Calculated properties

CoLiF4 in P2_1/c / WC (remark: not the ground state) / magnetic moment 0.7 Bohr magnetons per atom